First-principles data

RPBE + dilute-defect thermodynamics gives a Si vacancy defect (Vac(Si)) in cobalt disilicide (CoSi2) (space group Fm-3m) (remark: not checked against measurements) an effective E_f of the defect in stoichiometric material at low T of 1.97 eV.
r2SCAN + dilute-defect thermodynamics gives a native Al interstitial (Al(i)) in Cu3Al (space group Pmmn) (with the a axis shorter than b) (remark: not checked against measurements; a host atom left its site as it relaxed; may not be converged with the cell's size; may depend on the cell's size) an effective E_f of the defect in stoichiometric material at low T of 3.63 eV.
r2SCAN + dilute-defect thermodynamics gives a native Al interstitial (Al(i)) in Ni5Al3 (space group Cmmm) (having pushed one Ni off its site, with the a axis shorter than b) (remark: not checked against measurements; may not be converged with the cell's size; may depend on the cell's size) an effective E_f of the defect in stoichiometric material at low T of 4.17 eV.
RPBE + dilute-defect thermodynamics predicts that an Al vacancy defect (Vac(Al)) in Al4Ca (space group I4/mmm) (the 4d Al site) (remark: not checked against measurements; a host atom left its site as it relaxed) has an effective E_f of the defect in stoichiometric material at low T of 0.55 eV.
PBEsol + dilute-defect thermodynamics predicts that Al on the Ru site (Al(Ru)) in ruthenium aluminide (RuAl) (space group Pm-3m) (remark: not checked against measurements) has an effective E_f of the defect in stoichiometric material at low T of 1.14 eV.
RPBE + dilute-defect thermodynamics gives Os on the Al site (Os(Al)) in OsAl (space group Pm-3m) (remark: not checked against measurements; it's magnetic in only some functionals) an effective E_f of the defect in stoichiometric material at low T of 0.98 eV.
PBEsol + dilute-defect thermodynamics predicts that interstitial Hf in Al3Hf (space group I4/mmm) (having pushed one Al off its site, D022 structure) (remark: not checked against measurements; may not be converged with the cell's size) has an effective E_f of the defect in stoichiometric material at low T of 2.20 eV.
PBEsol + dilute-defect thermodynamics predicts that Cu on the Al site (Cu(Al)) in CuAl (space group C2/m) (the 4i Al site whose nearest neighbor is Cu at 2.43 Å, cell with β = 125°) (remark: not checked against measurements) has an effective E_f of the defect in stoichiometric material at low T of 0.77 eV.
r2SCAN + dilute-defect thermodynamics gives an Al vacancy defect (Vac(Al)) in scandium trialuminide (Al3Sc) (space group Pm-3m) (remark: not checked against measurements) an effective E_f of the defect in stoichiometric material at low T of 1.24 eV.